According to r2SCAN+rVV10, Rh(111) on Si3N4(0001) (β-silicon nitride structure) has an equilibrium interfacial distance d0 of 1.79 Å.
At the r2SCAN+rVV10 level, W (110)/YVO4 (110) (zircon structure) shows an equilibrium interfacial distance d0 of 1.39 Å.
At the r2SCAN+rVV10 level, Pd (001)/LaGaO3 (120) (orthorhombic perovskite structure) shows an equilibrium interfacial distance d0 of 1.61 Å.
According to r2SCAN+rVV10, Co (0001)/ZnF2 (110) (rutile structure) has an equilibrium interfacial distance d0 of 1.88 Å.
At the r2SCAN+rVV10 level, Ca(111) on Mo2C(101) (ζ-Fe2N structure) shows an equilibrium interfacial distance d0 of 1.95 Å.
According to r2SCAN+rVV10, Ga(010) on Al2O3(0001) (corundum structure) has an equilibrium interfacial distance d0 of 2.23 Å.
At the r2SCAN+rVV10 level, Ni(001) on CoSi(001) (FeSi structure) shows an equilibrium interfacial distance d0 of 1.66 Å.
At the r2SCAN+rVV10 level, Ta(110) on Sr-ended SrHfO3(101) (orthorhombic perovskite structure) shows an equilibrium interfacial distance d0 of 2.44 Å.
According to r2SCAN+rVV10, Pd(111) on IrSi(011) (MnP structure) has an equilibrium interfacial distance d0 of 1.71 Å.
At the r2SCAN+rVV10 level, Ga (010)/ZrO2 (100) (polar orthorhombic hafnia structure) shows an equilibrium interfacial distance d0 of 1.69 Å.
At the r2SCAN+rVV10 level, RuAl(110) on NbO(110) (niobium monoxide structure) shows an equilibrium interfacial distance d0 of 1.95 Å.
At the r2SCAN+rVV10 level, Sn (100)/GaN (11−20) (wurtzite structure) shows an equilibrium interfacial distance d0 of 2.34 Å.